When K₂NaN₉ (space group #12) is calculated with rev-vdW-DF2 (remark: doubtful: it includes the strain energy of another functional's geometry), the mixing energy relative to KN₃ and NaN₃ in the R3̄m structure is 4.634 meV/atom.